Computed values

Sc4ZrN2 in P3m1; r2SCAN (remark: the magnetic order is undecided); maximum atomic magnetic moment μ_max 0.13 Bohr magnetons; J_s 0.02 T; unsigned degree of spin polarisation at E_F 10 %; FM stabilisation energy against the most favourable competing order 0.0 meV per magnetic atom
Fe2VO5 in Cmc21; r²SCAN+U; maximum atomic magnetic moment μ_max 3.91 Bohr magnetons; J_s 0.00 T; FM stabilisation energy against the most favourable competing order -97 meV per magnetic atom
YZrIrO6 in P-1; r2SCAN (remark: the magnetic order is undecided); maximum atomic magnetic moment μ_max 0.85 Bohr magnetons; J_s 0.01 T; unsigned degree of spin polarisation at E_F 10 %
CuHg3AlO5 in P1; r²SCAN+rVV10; maximum atomic magnetic moment μ_max 0.61 Bohr magnetons; J_s 0.00 T; FM stabilisation energy against the most favourable competing order -20 meV per magnetic atom
Ni2V2O7 in P21/c; r²SCAN+U (remark: the magnetic order is undecided); maximum atomic magnetic moment μ_max 1.69 Bohr magnetons; J_s 0.00 T; FM stabilisation energy against the most favourable competing order -3 meV per magnetic atom
HfFe2Pt5 in P4/mmm; r2SCAN (remark: the magnetic order is undecided); maximum atomic magnetic moment μ_max 3.40 Bohr magnetons; J_s 0.72 T; unsigned degree of spin polarisation at E_F 67 %
Y2Sc2ZrP3 in P21/m; r²SCAN+rVV10; maximum atomic magnetic moment μ_max 0.29 Bohr magnetons; J_s 0.00 T; unsigned degree of spin polarisation at E_F 0.00 %; FM stabilisation energy against the most favourable competing order -26 meV per magnetic atom
Ni2Au2Se5 in Pm; r²SCAN+rVV10; maximum atomic magnetic moment μ_max 1.00 Bohr magnetons; J_s 0.00 T; unsigned degree of spin polarisation at E_F 0.00 %